DFT results

With PBEsol, we obtain for Al1 Ga3 N4 (P3m1, no. 156) (biaxial ε∥ = -0.5%, (10-10) plane) an average volume per atom of 11.1 Å³/atom.
With HSE06, we obtain for O6 Pb1 Sr1 Ti2 (P4mm, no. 99) a computed E_gap of 3.27 eV. In the lab, Pb0.5Sr0.5TiO3 (alloy) shows an optical gap of 3.55 eV (film).
With r2SCAN, we obtain for Pb3 Y1 (Pm-3m, no. 221) a D(E) averaged from about 0.2 eV below to about 0.2 eV above EF of 0.558 states/eV per atom.
Calculations on SnAl2 (Immm) (at 1 GPa) with PET-OMAD-S (machine-learned potential) yield an average volume per atom of 19.6 Å³/atom.